{"formula": "LaAu2", "case": "(110) thin film, about 8 Å thick, with Cu for the outermost Au", "xc": "HSE06", "calculated electronic band gap [eV]": 0.0}
{"formula": "rhombohedral V3CrSe8", "sg": "R-3m", "case": "two-dimensional crystal, 1 layer", "xc": "vdW-DF-C09", "work function φ [eV]": 5.4}
{"formula": "rhombohedral MgSc2Pd4Sn", "sg": "R-3m", "xc": "PET-MAD-S 1.6 (machine-learned potential)", "mean atomic volume [Å³ per atom]": 17}
{"formula": "FeIrB", "case": "(100) thin film, about 8 Å thick (on the ordered crystal's own axes), with Co for the outermost Fe", "xc": "r²SCAN", "calculated electronic band gap [eV]": 0.0}
{"formula": "monoclinic BeP2", "sg": "C2/c", "case": "Pb_P (site 1 of 5), 1 in 16", "xc": "r²SCAN", "lattice parameter a [Å]": 10.10, "unit-cell edge length b [Å]": 10.15, "unit cell dimension c [Å]": 8.104, "average of the 4 shortest interatomic distances from the doping site [Å]": 2.509, "change in cell volume per atom [%]": 4.106}
{"formula": "trigonal Sc3RhIn3Sn2", "sg": "P31m", "case": "Rh_Sc⁰, 27-atom cell", "xc": "PBEsol", "N(E) within ~0.4 eV of E_F [states/eV per atom]": 0.454}
{"formula": "monoclinic V2MnSn2Si4", "sg": "C2", "xc": "PET-OMat-S (machine-learned potential)", "bulk elastic modulus [GPa]": 123}
{"formula": "MgY2", "sg": "Cmcm", "xc": "SG4", "remark": "doubtful: it includes the strain energy of another functional's geometry", "enthalpy of formation [eV per atom]": -0.1}
{"formula": "CrAlF6", "sg": "R-3", "xc": "r²SCAN", "maximum site-projected spin moment [μ_B]": 2.554}
{"formula": "rhombohedral La8P3Se5", "sg": "R-3m", "case": "V_Se⁰ (site 3 of 3), 32-atom cell", "xc": "PBEsol", "N(E) within ~0.4 eV of E_F [states/eV per atom]": 0.519}
{"formula": "(110) tetragonal Sc5As4Se surface", "sg": "I4/m", "case": "12.1 Å film", "xc": "PET-OMat-S (machine-learned potential)", "surface formation energy [J m⁻²]": 1.1}
{"formula": "orthorhombic Ru4AlGe5", "sg": "Amm2", "xc": "PBEsol+DMFT", "largest paramagnetic-state d-shell local moment at long times [μ_B]": 0.317, "maximum equal-time d-shell moment [μ_B]": 1.489, "quasiparticle mass renormalisation": 1.332}
{"formula": "(010) monoclinic AgCuAl surface", "sg": "P21/m", "case": "11.0 Å film", "xc": "r²SCAN", "remark": "doubtful", "N(E) within ~0.2 eV of E_F [states/eV per atom]": 0.247}
{"formula": "rhombohedral ScMn3Ni6Cu6", "sg": "R3", "xc": "PET-OMat-S (machine-learned potential)", "mean atomic volume [Å³ per atom]": 12}
{"formula": "RuCoNi2", "sg": "R-3m", "case": "(11-20) surface, 3.8 Å film", "xc": "HSE06", "remark": "doubtful", "work function φ [eV]": 4.2}
{"formula": "rhombohedral In3Te4", "sg": "R-3m", "xc": "mBEEF", "N(E) within ~0.4 eV of E_F [states/eV per atom]": 0.229}